Crystal, Space group, System, measured, Theory, Remark, Result
ordered Mg0.25Cd0.75(1 1 1) surface, Pm-3m, slab thickness = 10.3 Å, -, SevenNet-0 (machine-learned potential), -, surface energy σ 0.41 J/m²
ordered Mg0.5Zn0.5O(11-20) surface, R-3m, slab thickness = 9.1 Å, -, PBE+D3(BJ), doubtful: it includes the strain energy of another functional's geometry, surface energy σ 2.15 J/m²
potassium hexahydridoplatinate, Fm-3m, "neutral K monovacancy, 36 atoms per supercell, pure elements as reference", -, PBE, -, E_form 4.54 eV
ordered In0.5Ga0.5Te, -, "neutral In antisite on the Te site (next to 3 Ga) in a sheet, 36 atoms per supercell, pure elements as reference", -, PBEsol, -, E_form 2.04 eV
cesium monoxide, R-3m, -, band gap = 2.0 eV, PBE+D3(BJ), -, theoretical bandgap 0.55 eV
boron arsenide, P6_3/mmc, "nanosheet, 5 ML", -, r2SCAN, -, ionization potential (IP) 5.18 eV
Zr2CN(11-20) surface, R-3m, slab thickness = 8.2 Å, -, PBEsol, -, average DOS within approximately ±0.2 eV of the Fermi level 0.263 states/eV per atom
MoNb3CN2, I4mm, "neutral N antisite on the C site, supercell size: 35 atoms", -, r2SCAN, -, mean radial shift ⟨Δr⟩ of the defect's first neighbours (negative if inward) 0.032 Å; largest atomic shift in the host crystal 0.250 Å
MoTiN(1 0 0) surface, I-4m2, slab thickness = 8.5 Å, -, LDA, -, work function 4.07 eV
InAl5, C2/m, "(010) surface, 9.1 Å film", -, PBE, -, work function 3.97 eV
LaZn3Si2, P6/mmm, -, -, PBE, -, average DOS within approximately ±0.4 eV of the Fermi level 0.383 states/eV per atom
RuFe2Mn3As3, Amm2, -, -, r2SCAN, doubtful: it includes the strain energy of another functional's geometry, MnFeAs–MnRuAs mixing energy (P-62m endmembers as reference) 2.824 meV per atom
AlGaInN3, P3m1, "neutral Ga monovacancy (site 1 of 2), supercell size: 36 atoms", -, PBEsol, "doubtful: the moment doesn't fit the electron count, so bands are partly filled on this k-mesh", net spin magnetic moment per cell 2.186 μB; largest atomic spin magnetic moment 0.484 μB
tin(IV) selenide, P6_222, -, SnSe2 (P-3m1): formation enthalpy = -125 kJ/mol (298 K), PBE+D3, doubtful: it includes the strain energy of another functional's geometry, formation energy per atom -0.08 eV atom⁻¹
LiCuCl2, P3m1, "(11-20) surface, 7.8 Å film", -, PBEsol+D3(BJ), doubtful: it includes the strain energy of another functional's geometry, surface energy σ 0.40 J/m²
ordered Sn0.25Si0.625Ge0.125, P3m1, -, -, LAK, -, average DOS within approximately ±0.4 eV of the Fermi level 0.031 states/eV per atom